First-principles data

Q: What does PET-MAD-S 1.6+D3(BJ) (machine-learned potential) give for InGaS3 [Cm] (+1.5% biaxial strain in the (010) plane)?
A: The energy difference ΔE with respect to the unstrained lattice is 3.612 meV per atom and the average in-plane stress (tensile positive) is 1.768 GPa.

Task: estimate the MACE-MPA-0 (machine-learned potential) result for high tridymite (silica) (ε_[1-100] = -1%, uniaxial).
Answer: energy difference ΔE with respect to the unstrained lattice 0.811 meV per atom and tension-positive uniaxial stress -1.492 GPa

Task: estimate the PET-OMat-S (machine-learned potential) result for La3FeAl2O9 [P4/mmm] (-1.2% (001) biaxial strain).
Answer: energy difference ΔE with respect to the unstrained lattice 3.592 meV per atom and average in-plane stress (tensile positive) -4.446 GPa

Task: estimate the PBEsol result for titanium dioxide(B) [C2/m] (-1.5% (001) biaxial strain).
Answer: energy difference ΔE with respect to the unstrained lattice 6.569 meV per atom and average in-plane stress (tensile positive) -5.651 GPa

Task: estimate the LDA result for CuAu-I AlGaAs2 (ε_[100] = -1%, uniaxial).
Answer: energy difference ΔE with respect to the unstrained lattice 0.824 meV per atom and tension-positive uniaxial stress -1.181 GPa

Task: estimate the GFN1-xTB (tight binding) result for a two-dimensional (2D) nanosheet of WMoSe4 (strained +2% along both in-plane axes).
Answer: energy difference ΔE with respect to the unstrained lattice 8.329 meV per atom and avg. in-plane σ2D (tension > 0) 2.019 N/m

Q: What does SevenNet-l3i5 (machine-learned potential) give for La2YLuO6 [P3m1] (-2% (0001) biaxial strain)?
A: The energy difference ΔE with respect to the unstrained lattice is 8.973 meV per atom and the average in-plane stress (tensile positive) is -4.944 GPa.

Task: estimate the MACE-MPA-0 (machine-learned potential) result for Ga2SbAs [Pmm2] (+1% (001) biaxial strain).
Answer: energy difference ΔE with respect to the unstrained lattice 1.059 meV per atom and average in-plane stress (tensile positive) 0.629 GPa

Task: estimate the PBE result for Si7C3 [R3m] (+0.75% biaxial strain in the (0001) plane) (remark: doubtful).
Answer: energy difference ΔE with respect to the unstrained lattice 0.945 meV per atom

Task: estimate the PBE result for SnSi7C8 [P3m1] (+1.5% shear strain between [0001] and [1-100]).
Answer: energy difference ΔE with respect to the unstrained lattice 1.064 meV per atom and shear stress component 2.032 GPa

Q: What does PET-OMAD-S (machine-learned potential) give for CdPb3Te4 [Pm-3m] ((001) biaxial strain, ε∥ = +2.4%, ε⊥ = 0)?
A: The energy difference ΔE with respect to the unstrained lattice is 12.81 meV per atom and the average in-plane stress (tensile positive) is 2.462 GPa.

Q: What does PBEsol give for In3AlAs4 [R3m] (-0.8% biaxial strain in the (0001) plane)?
A: The energy difference ΔE with respect to the unstrained lattice is 1.361 meV per atom and the average in-plane stress (tensile positive) is -1.011 GPa.